Simulation summary

hybrid DFT (HSE06) gives nitrogen substituting for oxygen in amorphous InGaZnO4 with a low density of 4.75 g/cm³ (original O-site coordination: 1 Ga + 2 In at 1.82, 2.07 and 2.17 Å, respectively) (remark: a learned potential made the glass; not checked against measurements, and a related check on crystals missed; a single hole may be bound too weakly; one site in one model) a trap depth Ec − Et (+/0) of 1.66 eV, a trap depth Ec − Et (0/-) of 0.42 eV, a trap level Et − Ev (+/0) of 1.06 eV and a trap level Et − Ev (0/-) of 2.29 eV.